{"formula": "Rh_i in amorphous Y2Si2O7", "case": "q = +1 e, averaged over the simulation cells", "xc": "r2SCAN", "remark": "a learned potential made the glass", "Bader net charge qB of Rh at the top of the migration barrier [e]": 0.51, "total magnetization at the diffusion saddle point [μB]": 0.0, "nearest-neighbour distance of Rh at the migration saddle point [Å]": 2.00, "elastic strain energy of the glass network at the migration transition state [eV]": 2.31}
{"formula": "hexagonal NbB2", "sg": "P6/mmm, #191", "case": "vacancy-mediated Rh diffusion, substitutional on the Nb site, paired with V_Nb", "xc": "r2SCAN", "QB(Rh, TS) from Bader charge analysis [e]": -0.29, "m_Rh at the TS [μB]": 0, "defect relaxation volume in the saddle-point configuration [Å3]": 3.0, "nearest rhodium-boron distance at the transition state [Å]": 2.12, "nearest rhodium-niobium distance at the transition state [Å]": 2.65}
{"formula": "NbC", "sg": "Fm-3m", "case": "interstitial Rh", "xc": "r2SCAN", "QTAIM atomic charge q(Rh) [e]": -0.16, "μ(Rh) [μB]": 0, "trace of the relaxation volume tensor [Å3]": 23.4, "nearest Rh–C separation [Å]": 2.06, "nearest Rh–Nb separation [Å]": 2.36}
{"formula": "cubic ZrN", "sg": "Fm-3m, #225", "case": "vacancy-mediated Rh diffusion, substitutional on the Zr site, paired with V_Zr", "xc": "r2SCAN", "QB(Rh, TS) from Bader charge analysis [e]": -0.15, "m_Rh at the TS [μB]": 0, "defect relaxation volume in the saddle-point configuration [Å3]": 4.1, "nearest rhodium-nitrogen distance at the transition state [Å]": 2.07, "nearest rhodium-zirconium distance at the transition state [Å]": 2.60}
{"formula": "Rh_i in amorphous Al3O3N", "case": "q = 0 e, averaged over the simulation cells", "xc": "r2SCAN", "remark": "a learned potential made the glass", "Bader charge on the rhodium (Rh) atom before migration [e]": -0.29, "total spin magnetic moment at the initial NEB endpoint [μB]": 1, "distance between Rh and the closest neighboring atom in the initial configuration for migration [Å]": 2.04, "strain energy of the amorphous host at the initial state of the hop [eV]": 2.52}
{"formula": "tetragonal WSi2", "sg": "I4/mmm, #139", "case": "vacancy-mediated Rh diffusion, substitutional on the Si site, paired with V_Si", "xc": "r2SCAN", "QB(Rh, TS) from Bader charge analysis [e]": -0.90, "m_Rh at the TS [μB]": 0, "defect relaxation volume in the saddle-point configuration [Å3]": 4.4, "nearest rhodium-silicon distance at the transition state [Å]": 2.35, "nearest rhodium-tungsten distance at the transition state [Å]": 2.62}
{"formula": "tetragonal Ta4N5", "sg": "I4/m, #87", "case": "interstitial Rh (Rh(i))", "xc": "r2SCAN", "QTAIM atomic charge q(Rh) [e]": 0.00, "μ(Rh) [μB]": 0, "trace of the relaxation volume tensor [Å3]": 8.6, "nearest Rh–N separation [Å]": 1.97}
{"formula": "Rh_i in amorphous Zr2Al2O7", "case": "q = 0 e, averaged over the simulation cells", "xc": "r2SCAN", "remark": "a learned potential made the glass", "Bader net charge qB of Rh at the top of the migration barrier [e]": 0.14, "total magnetization at the diffusion saddle point [μB]": 1, "nearest-neighbour distance of Rh at the migration saddle point [Å]": 2.05, "elastic strain energy of the glass network at the migration transition state [eV]": 1.08}
{"formula": "Ta2N", "sg": "P-31m", "case": "Rh migration by the interstitial mechanism", "xc": "r2SCAN", "rhodium Bader net charge in the minimum-energy state [e]": -1.24, "m_Rh, lowest-energy state [μB]": 0, "ΔV_rel (ground state) [Å3]": 16.2, "closest Rh-Ta contact in the lowest-energy structure [Å]": 2.41, "closest Rh-N contact in the lowest-energy structure [Å]": 2.60}
{"formula": "cubic RuSi", "sg": "Pm-3m, #221", "case": "Rh hopping between interstitial positions", "xc": "r2SCAN", "QB(Rh, TS) from Bader charge analysis [e]": -1.25, "m_Rh at the TS [μB]": 0, "defect relaxation volume in the saddle-point configuration [Å3]": 28.2, "nearest rhodium-silicon distance at the transition state [Å]": 2.10, "nearest rhodium-ruthenium distance at the transition state [Å]": 2.29}
{"formula": "an extra Rh atom in amorphous Nb2O5", "case": "charge 0, mean over cells", "xc": "r2SCAN", "remark": "a learned potential made the glass", "Bader charge on the rhodium (Rh) atom before migration [e]": 0.49, "total spin magnetic moment at the initial NEB endpoint [μB]": 1, "distance between Rh and the closest neighboring atom in the initial configuration for migration [Å]": 2.08, "strain energy of the amorphous host at the initial state of the hop [eV]": 1.54}
{"formula": "single Rh impurity atom in glassy SiO2 with 1 OH group to 6 Si", "case": "q = 0 e, averaged over the simulation cells", "xc": "r2SCAN", "remark": "the glass is a bond-switching model", "Bader net charge qB of Rh at the top of the migration barrier [e]": 0.55, "total magnetization at the diffusion saddle point [μB]": 1, "nearest-neighbour distance of Rh at the migration saddle point [Å]": 1.53, "elastic strain energy of the glass network at the migration transition state [eV]": 4.93}